First-principles data

* α-quartz SiO2, nearest-neighbor C_{Si}–C_{O} pair, energetically preferred configuration in each charge state: r²SCAN (remark: not checked against measurements) donor level (+/0) above E_v 2.64 eV
* wurtzite GaN (space group P6_3mc, No. 186), nearest-neighbor Ga_{i}–In_{Ga} pair, energetically preferred configuration in each charge state: r²SCAN (remark: not checked against measurements) transition level (3+/+) above E_v 1.47 eV, pressure coefficient of the energy separation from the VBM up to the (+3/+1) level 12 meV/GPa, d[E_C − ε(+3/+1)]/dP 24 meV/GPa
* ordered AlSb0.125As0.875 (space group F-43m, No. 216), Sn_{As} center, site 24g of an ordered alloy, 4 Al neighbours, ⟨d⟩ = 2.47 Å: G0W0 from r2SCAN + r2SCAN relaxation energies (remark: not converged with the cell's size; not checked against measurements) acceptor level (0/-) above E_v 0.87 eV
* bixbyite In2O3 (space group Ia-3, No. 206), Se_{O} center, total magnetization (μB): 0 for q = +4, 1 for q = +3: HISS (remark: it has rearranged away from the named sites; one charge is never the lowest (negative U); this method missed its lab check) transition level (4+/3+) above E_v 2.60 eV, transition level (4+/3+) below E_c 0.94 eV
* zircon-type ZrSiO4, N_{O} center, total magnetization (μB): 0 for q = +1, 1 for q = 0: r²SCAN (remark: one charge is never the lowest (negative U); the same atoms are lower as another defect; the spin is unsure; this method missed its lab check) donor level (+/0) above E_v 0.43 eV, donor level (+/0) below E_c 4.81 eV
* rhombohedral LaAlO3 (space group R-3c), F on O's site next to a vacancy of La, in its lowest form at each charge: HSE (remark: not checked against measurements) double acceptor level (-/2-) above E_v 0.63 eV
* ordered Mg0.25Zn0.75Se (space group P-43m, No. 215), Y_{Zn} center, ordered alloy: HSE06 + a hydrogenic model with r2SCAN's band mass (remark: the host's gap may be too narrow; this method missed its lab check) donor level (+/0) above E_v 2.61 eV, donor level (+/0) below E_c 0.03 eV
* ZrO2 (space group P4_2/nmc, No. 137), Gd_{Zr} center: DD-RSH-CAM (remark: this method missed its lab check; 4f levels left out) transition level (+/-) above E_v 2.14 eV, transition level (+/-) below E_c 4.49 eV